Computed values

At the ωB97X-D3(BJ) level, the product complex of the gas-phase protolysis Nb((CH3)3CN)(N(CH3)2)3 + HI → Nb((CH3)3CN)(N(CH3)2)2I + HN(CH3)2 (total electron spin 0) shows a S_rel (298 K, 1 bar, separated reactants as zero) of -156.2 J/(mol K) and a total Hirshfeld charge of the reactant 1 fragment of 0.20 e.